r2SCAN+rVV10 gives rhombohedral FeIn3O5(OH)2 in R3m a volume of 11.2 Å3/atom.